compound & space group & system & functional & remark & result \\
\hline
alpha-alumina & R-3c & Hf-F pair (HfAl–FO), charge +1, spin 1/2, about C1 symmetry, nucleus: Hf with 5 O at 1.99 to 2.12 Å and 1 F at 2.10 Å, part of the defect and with the most spin & PBEsol on HSE06 geometries & hardly checked against measurements for such a metal; the orbital term is left out, and may be large; the isotropic part lacks core polarization & Hf-177 isotropic HFCC 45.6 MHz; dipolar ¹⁷⁷Hf hyperfine coupling constant T (A∥ = a$_{iso}$ + 2T) -15.8 MHz \\
Al(111) with 25% of its top-layer atoms replaced by W & - & - & RPBE & the added element's arrangement is assumed & electron work function 4.0 eV \\
gas-phase addition of HCOOH to WO$_{2}$Cl$_{2}$ to form WO(HCOO)(OH)Cl$_{2}$ & - & - & ωB97M-V//ωB97X-D3(BJ) & not checked against measurements; part of the path wasn't followed, so the barrier may be higher & TS enthalpy at 298 K relative to separated reactants (singlet pathway, step 1 of 2) -34.7 kJ mol⁻¹ \\
CH$_{3}$CHOH adsorbed on Ir(111) with a precoverage of 2.9 CH$_{2}$CHCH$_{2}$ nm⁻² & - & 1.03 nm² cell & RPBE//rev-vdW-DF2 & the same calculation in rev-vdW-DF2 missed its lab check on clean surfaces & ΔE$_{f}$ (vs. CH$_{4}$(g), H$_{2}$O(g), H$_{2}$(g)) 3.14 eV; adsorption energy difference from the bare surface (positive if weaker) 0.80 eV \\
the aqueous cleavage of the Sn-O bond of Sn(CH3)(OH)2-OSn(OH)2CH3 (a cluster model of a tin-oxo resist) by two HF & - & 3 further explicit waters, etchant at 1 mol/L, its parts already together, a path on which the metal first binds the new group & r2SCAN-D4/SMD//B3LYP-D4 & this method missed its lab check; includes the metal's uptake of water; the metal may hold too few waters; forms with a further bridge, which can be much lower, were left out & Gibbs energy of activation for TS1 measured from the separated reactants (Sn-F formation and H transfer, 25 °C) -24.5 kJ mol⁻¹; Gibbs free energy of the first intermediate (bond intact, new non-water ligand on the metal) relative to the separated reactants at 25 °C -74.7 kJ mol⁻¹; free energy of the second transition state (Sn–F bond formation and hydrogen transfer) with respect to the isolated reactants at 25 °C -57.5 kJ mol⁻¹; free energy of intermediate 2, with the bond unbroken and a new non-aqua ligand on the metal centre, relative to the isolated reactants at 25 °C -96.7 kJ mol⁻¹; Gibbs energy ΔG of the Sn–O bond-breaking transition state TS3 at 25 °C referenced to infinitely separated reactants -59.7 kJ mol⁻¹ \\
TiAlN2 & I41/amd & P migration by the interstitial mechanism, at rest P takes a site of N and pushes that atom out, in the fastest direction, within the (001) plane, under 1 bar of P2, as if the solution stayed dilute and no compound formed & r2SCAN+rVV10 + harmonic transition-state theory on rescaled r2SCAN geometries and vibrations & not checked against measurements; the small cell strains the interstitial, raising its energy; the small cell strains the saddle, raising its energy; one saddle of the network is mostly a move of host atoms, with an assumed prefactor & common logarithm of the permeability coefficient in atoms per metre per second at 100 °C -100.6; common logarithm of the permeability coefficient in atoms per metre per second at 400 °C -48.0; common logarithm of the permeability coefficient in atoms per metre per second at 800 °C -23.6 \\
α-SiO$_{2}$ (cristobalite) (101) with 4.9 surface Si-CH$_{3}$ moieties per nm² & - & etch step (*O)3Si(CH3) + HCl(g) → (*O)2SiCl(CH3) + *OH (HCl breaking the Si-O back bond), 1.63 nm² cell & transition-state theory on HSE06-D3(BJ)//r2SCAN+rVV10 & r2SCAN+rVV10 missed its lab check on barriers & log10(r/s⁻¹) for barrier crossing per vacant site from the gas at 1 Torr and 25 °C -21.5; log10(r/s⁻¹) for barrier crossing per vacant site from the gas at 1 Torr and 250 °C -11.3; log10(r/s⁻¹) for barrier crossing per vacant site from the gas at 1 Torr and 600 °C -5.8; log10 of the rate constant in s⁻¹ for reaction from the adsorbed state at 25 °C -16.9; log10 of the rate constant in s⁻¹ for reaction from the adsorbed state at 250 °C -4.6; log10 of the rate constant in s⁻¹ for reaction from the adsorbed state at 600 °C 1.9 \\
amorphous In-Ga-Zn oxide (In:Ga:Zn = 10:1:1) & - & O atom (bonded to 2 In and 1 Ga; 3.97 Å from the defect) at interstitial H (charge -1; as H on metal; nearest metals In at 1.9 Å, In at 2.0 Å, Zn at 2.5 Å, In at 3.0 Å and In at 3.6 Å) & HSE06 on r2SCAN geometries & such values missed their lab check; a learned potential made the glass; usually not the lowest form at this charge & C_Q(¹⁷O) 5.75 MHz \\
[Ir(C$_{3}$H$_{4}$N$_{2}$)(OH)(H$_{2}$O)$_{4}$]²⁺(aq) & - & octahedral, singlet, ligand bound by 1 ring N, protonated at ring N; ligand, in any protonation state: imidazole & B3LYP-D4/C-PCM with 12 explicit outer waters & - & mean length of the bonds between Ir and the ligand's endocyclic N 2.009 Å; mean Ir–OH bond distance 2.042 Å; average iridium–water bond length 2.091 Å; number of H-bonds donated to outer-shell waters 9; count of accepted hydrogen bonds from outer-sphere water 4 \\
GaP (gallium phosphide) & - & Te-Si pair (TeP–SiGa), charge 0, C3v symmetry, local vibrational mode: the 3rd highest of 3, mostly of atoms other than the defect's Si, in a phonon gap & r2SCAN & - & kinetic energy fraction of the mode localised on the largest contributor of the 3 P neighbours at 2.29 Å from the defect Si 0.22; fraction of the mode's kinetic energy on a P atom 2.29 Å from the defect's Si atom (2nd largest fraction among 3 such atoms) 0.22; 3rd highest kinetic energy distribution (KED) fraction among the 3 phosphorus atoms 2.29 Å from the defect's silicon 0.22; kinetic energy distribution (KED) fraction for the Si atom in the defect 0.05 \\
non-crystalline In–Ga–Zn oxide with [In]:[Ga]:[Zn] = 1:3:2 & - & Zn atom (bonded to 4 O at 1.97 to 2.19 Å), defect-free, quenched sample 8 & r2SCAN & such values missed their lab check; a learned potential made the glass & nuclear quadrupole coupling constant C_Q of ⁶⁷Zn 24.8 MHz; η (EFG) 0.50 \\
a shorted capacitor of wurtzite Al0.67Sc0.33N (0001) between Mo(110) electrodes & - & 8 cation planes thick, ordered alloy with zigzag chains of the rarer cation, bcc Mo strained to fit the film, single domain, with 1/3 O added for each outermost cation at its top interface, polarized away from the top interface & RPBE on r2SCAN+rVV10 geometries & not checked against measurements; an interface reacted; includes any change in the interface's reconstruction & uncorrected ΔE$_{ox}$ (stoichiometric → oxidised interface, vs. O$_{2}$ at 0 K) -2.70 eV per O added \\
monoclinic zirconia & P2$_{1}$/c & Sc-Al pair (ScZr–AlZr), charge -1, spin 1/2, about C1 symmetry, nucleus: Zr with 7 O at 2.06 to 2.31 Å, 4.01 Å from the atom with the most spin & HSE06 & this charge is never the stable one; the isotropic part lacks core polarization & b(⁹¹Zr) (axial hf coupling, A∥ = a + 2b) -0.17 MHz \\
amorphous InGaZnO4 & - & reaction In-O + NH3 → In-NH2 + H-O of one molecule with one In-O bond, at one 2.14 Å bond picked as typical, with the attacked In bonded to 6 O, and the leaving O to 1 Ga and 2 In at angles of 120° and 131° to the bond & transition-state theory on r2SCAN+rVV10 & not checked against measurements; a learned potential made the glass; other bonds change too; the search is unsure in glasses with a metal; rough, as the saddle's unstable mode wasn't resolved; no tunnelling or back reaction & log10 of the first-order rate constant in s⁻¹ at 400 °C for a molecule adjacent to the bond 10.3; log10 of the number of reactions per bond per second at 400 °C when equilibrated with the gas at 1 bar -11.6; log10 of the first-order rate constant in s⁻¹ at 900 °C for a molecule adjacent to the bond 11.4; log10 of the number of reactions per bond per second at 900 °C when equilibrated with the gas at 1 bar -4.8 \\
RuH$_{2}$(PF$_{3}$)$_{4}$* scission to RuH(PF$_{3}$)$_{4}$* + H* on Al-terminated RuAl (100) precovered by 13.6 H nm⁻² & - & 1.61 nm² cell & harmonic transition-state theory on optB88-vdW//rev-vdW-DF2 & the same calculation in rev-vdW-DF2 missed its lab check on clean surfaces' barriers; an adsorbed state may be short-lived; it may split as it lands; only an estimate, as no saddle converged; may be too fast, as any rise to the separated fragments isn't counted & log₁₀ of the forward rate constant k$_{f}$ (s⁻¹) at 200 °C 12.9; log₁₀ of the forward rate constant k$_{f}$ (s⁻¹) at 300 °C 12.8; log₁₀ of the forward rate constant k$_{f}$ (s⁻¹) at 400 °C 12.8 \\
substitutional indium defect (In_Al) near the interface of bixbyite In$_{2}$O$_{3}$(001) capped with amorphous Al$_{2}$O$_{3}$ & - & 0.9 Å into the amorphous Al2O3 from interface 1, at a site bonded to 4 O & HISS & one site in one model; shallow levels aren't counted & stable net charge for E$_{F}$ anywhere between E$_{v}$ and E$_{c}$ of bixbyite In$_{2}$O$_{3}$ 0.00 e \\
cubic Ta (tantalum) & Im-3m & kink in the [1-11]-oriented step on the (110) surface, unreconstructed, from the vicinal (13 11 -4) surface with kinks 9.5 Å apart and terraces 9.6 Å wide, mean over the Ta atoms with 8 neighbours within 3.41 Å & PBEsol & - & outward displacement from the bulk position normal to the vicinal surface -0.22 Å; average bond length change relative to bulk -3.0 %; centre of the occupied d band (ε$_{d}$ − E$_{F}$) -1.54 eV \\
reaction WO2Cl2(g) + H2O(g) → W(s) + 3/2 O2(g) + 2 HCl(g) & - & - & rev-vdW-DF2 & this method missed its lab check, putting depositions too far uphill & ΔE$_{el}$ for the reaction 8.06 eV; ΔG$_{rxn}$ (200 °C, each gas at 1 bar) 6.97 eV; ΔG$_{rxn}$ (300 °C, each gas at 1 bar) 6.79 eV; ΔG$_{rxn}$ (400 °C, each gas at 1 bar) 6.60 eV \\
the reaction WO2Cl2* → WO2Cl* + Cl* on Si-terminated tetragonal WSi2(112) precovered with 4.0 N(CH3)2 per nm² & - & 1.24 nm² cell & optB88-vdW//rev-vdW-DF2 & the same calculation in rev-vdW-DF2 missed its lab check on clean surfaces' barriers; the saddle has no imaginary mode on a rigid slab; the surface itself rearranges; the layer rearranges into a higher form than its reference, and a lower one may exist; any barrier to entering the layer is left out & apparent activation energy relative to the gas-phase reactant -0.82 eV \\
alpha-bismuth selenide & - & Cr interstitial defect (Cr$_{\mathrm{i}}$) & HSE06 & this charge state isn't settled & nearest-neighbour Cr–Se distance, charge state +3 2.61 Å; nearest-neighbour Cr–Se distance, charge state +2 2.64 Å \\
amorphous Ga-Zn mixed oxide with a molar Ga-to-Zn ratio of 1:1 & - & O atom (bonded to 2 Ga and 1 Zn; 3.35 Å from the defect) at an O vacancy holding one H (charge +1; as H on metal; the missing O was bonded to 2 Ga and 2 Zn; nearest metals Ga at 1.8 Å, Ga at 2.1 Å, Zn at 2.4 Å, Zn at 2.4 Å and Zn at 3.5 Å) & LAK on r2SCAN geometries & such values missed their lab check; a learned potential made the glass & C_Q(¹⁷O) 2.18 MHz \\
ZrN & Fm-3m & Bi on N's site, rich limits set by the pure elements or spontaneous vacancies, ignoring other compounds & PBEsol on r2SCAN geometries & not checked against measurements & defect formation energy of dissolved Bi, Zr-rich chemical potentials, bulk Bi reference 7.91 eV; defect formation energy of dissolved Bi, N-rich chemical potentials, bulk Bi reference 10.88 eV \\
amorphous In-Zn mixed oxide with a molar In-to-Zn ratio of 1:1 & - & O atom (bonded to 3 In and 1 Zn; 3.55 Å from the defect) at an O vacancy holding one H (charge -1; as H on metal; the missing O was bonded to 1 In and 3 Zn; nearest metals Zn at 2.2 Å, Zn at 2.2 Å, Zn at 2.2 Å, In at 2.3 Å and Zn at 2.7 Å) & r2SCAN & not checked against measurements; a learned potential made the glass; it may ionize in a larger cell; metals trap two of the electrons, and in HSE06 such forms are almost never as stable as charge +1; without the cell's charged background, about 0.2 eV higher per unit of positive charge; with the core hole its sign may differ & O 1s XPS binding energy shift (initial-state approximation) referenced to the mean of all O sites in the defect-free film -0.01 eV; initial-state contribution to the O 1s binding energy shift, referenced to the same atom with no defect present -0.05 eV \\
monoclinic ZrO$_{2}$, space group P21/c, doped with aluminum (12.5% of cation sites) and containing 3.12% compensating oxygen vacancies & - & clamped to the polar phase's (111) plane at +2% biaxial strain, in its own lowest orientation, one quasi-random Zr28Al4O62 cell & r2SCAN+rVV10 & - & CN_eff(Al) 5.3; average bond distance of Al to its bonded neighbors 1.914 Å; CN_eff(Zr) 6.4; average bond distance of Zr to its bonded neighbors 2.132 Å; CN_eff(O) 3.2; average bond distance of O to its bonded neighbors 2.095 Å \\